metal-insulator-metal structure with W(110) electrodes and an amorphous Al<sub>2</sub>O<sub>3</sub> dielectric, W atom (bonded to 1 O at 2.10 Å and 8 W at 2.62 to 3.15 Å; in the electrode's outer plane) in a stack
functional: LAK ΔSCF on r2SCAN geometries
remark: atoms' shifts narrowly missed their lab check; one small model of the interface; the stack has a lower, rebuilt form
W 4f7/2 XPS peak position in binding energy (E<sub>F</sub> = 0, calibrated to one measured peak): 30.92 eV
ΔBE (W 4f, vs. electrode-interior mean): -0.26 eV

W(110) with half a monolayer of O adsorbed at three-fold hollows in a (2×1) pattern, surface W atom (bonded to 2 O and 10 W, and to N of the adsorbate; 1.1 Å below the adsorbate-free surface's top heavy atom) beside the adsorbed product of the step SiMe3(NMe2) → SiMe3* + NMe2*, areal coverage of 0.88 per square nanometer
functional: RPBE ΔSCF on r2SCAN+rVV10 geometries
remark: its lab check passed, but had no case like this; the product may have lower forms
W 4f7/2 core-level binding energy (CLBE, Fermi-level reference, aligned to one measured peak): 31.78 eV
W 4f7/2 core-level shift with respect to the substrate line: 0.39 eV